Computed values

- pyrite-type IrO₂, As at the Ir position, substituted fraction x = 1/16: GGA-PBEsol electronic DOS in a window of about ±0.4 eV centered on the Fermi energy 0.565 states/eV per atom
- trigonal IrGe₄ (No. 152), Sc at the Ir position, substituted fraction x = 1/6: rev-vdW-DF2 electronic DOS in a window of about ±0.4 eV centered on the Fermi energy 0.321 states/eV per atom
- ZrPd2Sb (P63/mmc): mBEEF electronic DOS in a window of about ±0.4 eV centered on the Fermi energy 0.522 states/eV per atom
- tetragonal La₂Cu₃PtGe₄ (No. 115), neutral La vacancy, supercell size: 30 atoms: SG4 electronic DOS in a window of about ±0.4 eV centered on the Fermi energy 0.490 states/eV per atom
- triclinic ordered InAs₀.₃₇₅Sb₀.₆₂₅ (No. 2), Te at the Sb position (site 3 of 3), dopant: Te, 20%: MVS electronic DOS in a window of about ±0.4 eV centered on the Fermi energy 0.350 states/eV per atom
- tetragonal CaPd₄Sn₂ (No. 140), Cu at the Pd position, substituted fraction x = 1/16: r2SCAN+D3(BJ)-ATM electronic DOS in a window of about ±0.4 eV centered on the Fermi energy 0.378 states/eV per atom
- tetragonal Pt₉Sn₂Bi (No. 123), neutral Pt vacancy (site 3 of 4), supercell size: 24 atoms: r²SCAN electronic DOS in a window of about ±0.4 eV centered on the Fermi energy 0.443 states/eV per atom
- CrB-type ScSi (No. 63), Be at the Si position, substituted fraction x = 1/14: HSE electronic DOS in a window of about ±0.4 eV centered on the Fermi energy 0.409 states/eV per atom
- rhombohedral WMoSi₃C₅ (No. 160), B at the C position (next to 1 Mo and 3 Si), substituted fraction x = 1/20: r2SCAN+SOC (remark: doubtful: the average over energy may be far from the value at the Fermi level itself, and can even change the other way) electronic DOS in a window of about ±0.4 eV centered on the Fermi energy 0.321 states/eV per atom
- PdRh2Se4 (I41/amd), neutral Rh vacancy, 28-atom cell: HSE electronic DOS in a window of about ±0.4 eV centered on the Fermi energy 0.414 states/eV per atom
- orthorhombic ordered Ta₀.₁₂₅Nb₀.₈₇₅P (No. 35), O at the P position (site 3 of 5), dopant: O, 6.25%: r²SCAN electronic DOS in a window of about ±0.4 eV centered on the Fermi energy 0.272 states/eV per atom
- tetragonal Rh₃Ni₂ (No. 139), Au at the Rh position (next to 4 Ni and 8 Rh), substituted fraction x = 1/15: r²SCAN electronic DOS in a window of about ±0.4 eV centered on the Fermi energy 1.591 states/eV per atom
- tetragonal Y₂Ni₄CuAs₃ (No. 115), neutral Y self-interstitial, supercell size: 30 atoms: HISS electronic DOS in a window of about ±0.4 eV centered on the Fermi energy 0.301 states/eV per atom
- trigonal La₃CoAl₃Sn₂ (No. 157), neutral La vacancy, supercell size: 27 atoms: HSE electronic DOS in a window of about ±0.4 eV centered on the Fermi energy 0.337 states/eV per atom
- cubic Na₁₆Ba₆N (No. 229), neutral Ba antisite on the Na site (8-fold site), supercell size: 46 atoms: DFT-LDA electronic DOS in a window of about ±0.4 eV centered on the Fermi energy 0.788 states/eV per atom
- monoclinic BaZn₂Al₂Ga₃ (No. 8): r²SCAN electronic DOS in a window of about ±0.4 eV centered on the Fermi energy 0.255 states/eV per atom, mixing energy relative to BaZn₂Al₅ and BaZn₂Ga₅ in the Immm structure -4.809 meV/atom